First-principles data

r²SCAN gives tetragonal Zn<sub>3</sub>Si<sub>2</sub>P<sub>2</sub>Se<sub>4</sub> (I-42d, tetragonal) a total magnetic moment per atom of 0.00 μB per atom.

HSE06 gives La5Nd3O12 (I212121) a formation energy of -3.50 eV per atom.

r²SCAN gives 1T-ZrS<sub>2</sub> a formation energy of -1.79 eV per atom. Experiment gives it a formation enthalpy of -569 kJ/mol (trigonal).

r²SCAN predicts that the (121) surface of Fe9Ga (P4/m) has an E<sub>vac</sub> − E<sub>F</sub> of 4.78 eV.

r²SCAN gives monoclinic Ag<sub>7</sub>NiAl<sub>7</sub>SiTe<sub>16</sub>(100) (P2, monoclinic) (no spin) a specific surface energy of 0.29 J/m^2.

r²SCAN+rVV10 gives interstitial H in Na3LuBi2Te6 (C2/m) a single-atom hydrogen binding energy in the host of -1.60 eV, a volume change on inserting one H atom of 11.9 Å^3 and a change in total magnetization of the cell upon insertion of one H atom of 1 μB.

HSE06 predicts that monoclinic PoO(TeO<sub>3</sub>) (C2/c, monoclinic) has a calculated min. direct gap of 3.75 eV.

r²SCAN+rVV10 predicts that tetragonal RbSnGeSiP<sub>3</sub> (I4/m, tetragonal) has an elongation of the Wulff shape of 1.81, a flatness of the equilibrium crystal habit of 1, a Wulff area fraction of the main facet family of 66 %, an area-weighted mean surface energy from the Wulff construction of 0.38 J/m^2, a formation energy E<sub>f</sub> of 5 nm NPs of -0.172 eV per atom and an equilibrium morphology sphericity of 0.85.